Simulation summary

With PBEsol, we obtain for MnCoPdNi in Pmm2 (+2% biaxial strain in the (010) plane, other dimensions held) (remark: doubtful) an energy relative to the unstrained structure of 11.38 meV/atom.
With PET-OMat-S (machine-learned potential), we obtain for a 2D sheet of titanium tin selenide TiSnSe4 (biaxial strain ε∥ = +1%) an energy relative to the unstrained structure of 1.671 meV/atom and a mean normal membrane stress (tension positive) of 0.646 N/m.